Crystal	Space group	Case	Theory	Result
cubic V6PdGa	#200	-	r²SCAN	ρ 7.26 g/cm^3; energy relative to competing phases 21 meV per atom; crystal binding energy relative to isolated atoms 4.57 eV per atom; density of states at the Fermi energy 1.02 per eV per atom
monoclinic HfNb5C6	#12	interstitial Be (Be_i)	r²SCAN	binding energy of an extra beryllium atom to the host lattice -2.71 eV; volume occupied by a single inserted Be atom 8.9 Å^3; difference in total cell magnetic moment (with minus without one interstitial Be atom) 0.00 μ_B
tetragonal La4SbTe7	#115	-	r²SCAN	calculated E_gap 0.00 eV
tetragonal ZrTi2Ge(121)	#86	-	r²SCAN	E_vac − EF 4.00 eV